formula	symmetry	system	functional	work function [eV]
OsSi7	R-3	(02-21) surface	r2SCAN meta-GGA	4.54
PtGa₅(100)	I4/mcm	-	r2SCAN meta-GGA	4.48
LaSi₂ (lanthanum disilicide)	P6/mmm	(11-22) surface plane	r2SCAN meta-GGA	3.55
RhBe₂(001)	I4/mmm	-	r2SCAN meta-GGA	4.04
CaGe₂ (calcium digermanide)	P-3m1	(10-11) surface plane	r2SCAN meta-GGA	3.77
BaZnGe3	I4mm	(110) surface	r2SCAN meta-GGA	3.67
BaSr₂BiF₄(101)	P4/mmm	-	r2SCAN meta-GGA	2.86
BaPt₂Au(10-14)	R-3m	-	r2SCAN meta-GGA	3.53
ZrTi₂(001)	C2/m	-	r2SCAN meta-GGA	4.00
Mg3PbO	Pm-3m	(221) surface	r2SCAN+rVV10	4.07
BeCo₂S₄(110)	Fd-3m	ISPIN = 1	r2SCAN meta-GGA	5.39
TiTa4N6	P6322	(10-12) surface	r2SCAN meta-GGA	3.45